First-principles data

gaseous VCl3(NMe2), name: trichloro(dimethylamido)vanadium by PBE0-D3(BJ)//ωB97X-D3(BJ) (remark: not checked against measurements; the double hybrid and the other functionals disagree) → adiabatic ionisation energy 8.38 eV
reactant complex of the gas-phase ligand exchange Ru(EtCp)2 + AlH3 → RuH(EtCp) + AlH2(EtCp), spin-zero state by ωB97X-D3(BJ) → d(Al–C) for the bond formed by the reaction 2.37 Å, Mayer bond order of the new Al–C bond made by the reaction 0.34
amorphous In-Ga-Zn oxide (In:Ga:Zn = 1:1:4), O atom (bonded to 1 In and 3 Zn; 3.81 Å from the defect) at an O vacancy (charge 0; the missing O was bonded to 4 Zn; nearest metals Zn at 1.7 Å, Zn at 1.9 Å, Zn at 1.9 Å, Zn at 3.0 Å and In at 3.4 Å) by r²SCAN (remark: such values missed their lab check; a learned potential made the glass) → ¹⁷O quadrupole coupling C_Q (eQV_zz/h) -2.91 MHz, asymmetry parameter η of the electric field gradient tensor 0.59
alpha-alumina (R-3c, No. 167), ruthenium at the aluminum position (Ru_Al), net spin moment: 1 μB for charge -2, 2 μB for charge -3, metastable defect configuration for charge -2 by r²SCAN (remark: one charge is never the lowest (negative U); such energies were too low in their lab check) → Franck-Condon photoionization energy for electron release from charge -3 2.46 eV, E_em^vert (h⁺ capture, initial q = -3) 4.69 eV
4H-SiC (P63mc) with a substitutional N concentration of 1.0×10²¹/cm³ (2.08% of Si lattice sites), neutral dopant in a periodic supercell, hexagonal site with 4 C neighbors, undoped r2SCAN lattice parameters, 3m site symmetry, without SOC by r²SCAN (remark: not checked against measurements; another form is close in energy, and other methods may prefer it) → theoretical mean energy of the majority-spin N p level in the gap (above the valence band edge) 1.01 eV, theoretical bottom of the majority-spin N p level in the gap (above the valence band edge) 1.00 eV, theoretical top of the majority-spin N p level in the gap (above the valence band edge) 1.02 eV, majority-spin N p gap-state occupancy 100 %, share on N of the majority-spin N p level in the gap 35 %
gas-phase ligand exchange between MoCl5 and SiH2Cl2 to form MoHCl4 and SiHCl3 by r2SCAN-D4//ωB97X-D3(BJ) (ωB97X-V for some structures) (remark: not checked against measurements) → ΔH‡(298 K) relative to separated reactants on the doublet surface 41.6 kJ/mol
m-hafnium oxide, gold at the hafnium position (Au_Hf), charge -2, spin 1/2, about C1 symmetry, nucleus: Au with 4 O at 2.06 to 2.23 Å, part of the defect and with the most spin by DD-PBE0 on HSE06 geometries (remark: transition-metal guests' couplings missed their lab check; the orbital term is left out, and may be large) → A_iso(¹⁹⁷Au) -193 MHz, b(¹⁹⁷Au) (A_∥ = A_iso + 2b) -25.6 MHz
gaseous Hf(CF3)(OMe)3, name: trimethoxo(trifluoromethyl)hafnium by binary-encounter-Bethe (BEB) theory on Hartree-Fock orbitals with an ωB97M-V threshold (remark: not checked against measurements; Hartree-Fock's electronic state may differ from DFT's) → σ_ion (total, electron impact, 100 eV) 20.0 Å², σ_ion (total, electron impact, 200 eV) 17.3 Å², σ_ion (total, electron impact, 500 eV) 10.9 Å², σ_ion (total, electron impact, 1000 eV) 6.79 Å²